PbRhBa(001) surface (P4/nmm, No. 129)
functional: DFT-PBE
surface energy γ: 0.18 J/m²

AcSBr(100) surface (Pbca, No. 61)
functional: r2SCAN+rVV10
surface energy γ: 0.42 J/m²

GaGeSe (P-3m1), (0001) surface
functional: r2SCAN+rVV10
surface energy γ: 0.12 J/m²

BaAl2 (P6/mmm), (10-11) surface
functional: DFT-PBE
surface energy γ: 0.62 J/m²

OsLa$_{2}$SiAs(001) surface (C2/m, No. 12)
functional: DFT-r2SCAN
surface energy γ: 0.56 J/m²

Dy2 Ni1 Si2(011) slab (Immm)
functional: DFT-r2SCAN
surface energy γ: 1.23 J/m²

ZnPbLi$_{2}$O$_{4}$(100) surface (I-4, No. 82)
functional: r2SCAN+rVV10
surface energy γ: 1.40 J/m²

Ta$_{2}$La$_{3}$N$_{6}$(103) surface (I4/mmm, No. 139)
functional: DFT-r2SCAN
surface energy γ: 1.49 J/m²